Simulation summary

trigonal RbAu3Se2 (P-3m1), uniaxially strained by +0.75% along [0001]
functional: DFT-PBE
lowest ω_opt(Γ) (< 0 if imaginary): 25.20 cm⁻¹
average electronic part of the relative permittivity: 5.652
orientationally averaged refractive index in the long-wavelength limit: 2.377

orthorhombic PbCd2S3 (Imm2)
functional: DFT-HSE06
theoretical bandgap energy: 2.4 eV

hexagonal titanium(IV) oxide (TiO2) (P6_422), -2% biaxial strain parallel to (0001)
functional: GFN1-xTB (tight binding)
harmonic mean of the directional hole effective masses: 2.646 m_e
total energy per atom referenced to zero strain: 2.540 meV atom⁻¹
average in-plane stress (tensile positive): -1.199 GPa
measured: unstrained TiO2 (anatase, I41/amd): hole mass 0.8 m_e

zinc-blende gallium mononitride, +0.8% biaxial strain parallel to (001)
functional: GFN1-xTB (tight binding)
total energy per atom referenced to zero strain: 0.770 meV atom⁻¹
average in-plane stress (tensile positive): 1.175 GPa

PtNi3 (Pmmm)
functional: DFT-PBEsol
average volume per atom: 12 Å³ per atom

orthorhombic BaSrCoNiO5 (Pmmm), 2 GPa
functional: DFT-PBE
total magnetic moment per atom: 0.5 μ_B/atom

hexagonal InAlSn4N2 (P-6m2)
functional: DFT-r2SCAN
average volume per atom: 20 Å³ per atom

CdZnS2 (R3m)
functional: PBE0@PBE
theoretical bandgap energy: 3.1 eV

CdP2 (I4122), +3% shear strain between [110] and [001]
functional: DFT-r2SCAN
m_e*: 0.31 m_e

hexagonal WSnSe4 (P-6m2)
functional: rev-vdW-DF2
volumetric mass density: 7.422 g/cm3
average nearest-neighbor distance: 2.657 Å
cell length a: 3.514 Å
c-axis length: 12.94 Å
mean distance d_avg of the 3 nearest atoms from the Se site: 2.657 Å

tetragonal aurous bromide (AuBr) (P4_2/ncm), uniaxially strained by -2.25% along [100]
functional: HSE06@PBE
theoretical minimum direct band gap: 2.339 eV

hexagonal CoFe (P-6m2)
functional: DFT-PBEsol
DOS within ~0.2 eV of E_F: 1.737 states/eV per atom
mean magnitude of the group velocity on the Fermi surface: 2.546 10⁵ m/s
Voigt–Reuss–Hill shear modulus: 156.6 GPa
isotropic Young's modulus in the Voigt–Reuss–Hill (VRH) scheme: 401.5 GPa
elastic stiffness constant C11: 548.3 GPa
elastic stiffness constant C12: 192.0 GPa

NbO2F (P4/mmm)
functional: PBE0@PBE
theoretical bandgap energy: 3.7 eV
measured: NbO2F (ReO3 type, Pm-3m): optical gap 3.1 eV (diffuse reflectance)

CoNiTi2O6 (R3), +1.2% uniaxial strain along [0001]
functional: rigid-ion Morse (force field)
remark: not the ground state
average volume per atom: 11 Å³ per atom

BAl3N4 (P3m1)
functional: DFT-PBE
average volume per atom: 10 Å³ per atom

trigonal Ga3AlAs4 (P3m1)
functional: PET-OMAD-S+D3(BJ) (machine-learned potential)
elastic stiffness constant C44: 29.17 GPa
Poisson's ratio ν_H in the Hill approximation: 0.273
empirical Vickers hardness estimate: 5.455 GPa
polycrystalline longitudinal elastic wave velocity v_l: 4.793 km/s
aggregate shear-wave velocity V_S: 2.677 km/s
Debye temperature from elastic wave velocities: 316.4 K

bcc calcium metal
functional: DFT (LDA)
DOS within ~0.2 eV of E_F: 1.412 states/eV per atom
mean magnitude of the group velocity on the Fermi surface: 2.712 10⁵ m/s
energy relative to the I4/mmm phase: 0.00 meV atom⁻¹

rhombohedral In3Ga2P5 (R3m), uniaxially strained by +1.5% along [11-20]
functional: DFT-PBEsol
total energy per atom referenced to zero strain: 1.541 meV atom⁻¹
stress along the uniaxial loading direction (positive for tension): 1.448 GPa

monoclinic Mo3Ag (P2/m), uniaxially strained by +3% along [100]
functional: RPBE
average volume per atom: 17 Å³ per atom

HgBr (I4/mmm)
functional: DFT-HSE06
theoretical bandgap energy: 2.8 eV

trigonal TaHf2Si3C6 (P3m1)
functional: PET-MAD-S 1.6 (machine-learned potential)
Voigt–Reuss–Hill shear modulus: 88.62 GPa
isotropic Young's modulus in the Voigt–Reuss–Hill (VRH) scheme: 229.3 GPa
elastic stiffness constant C11: 345.7 GPa
elastic stiffness constant C12: 98.74 GPa
elastic stiffness constant C13: 91.11 GPa
elastic stiffness constant C33: 421.4 GPa

rhombohedral Co3NiCu (R3m), uniaxially strained by +0.8% along [0001]
functional: DFT-PBEsol
total magnetic moment per atom: 1.1 μ_B/atom

rhombohedral Mg3ZnO4 (R-3m), 9 GPa
functional: DFT-PBE
theoretical bandgap energy: 3.7 eV

YScInN3 (P3m1), +2.4% shear strain between [11-20] and [0001]
functional: DFT-PBE
average nearest-neighbor distance: 2.309 Å
shortest N–X distance (X in the first shell): 2.262 Å
maximum distance from N to its first-shell neighbors: 2.433 Å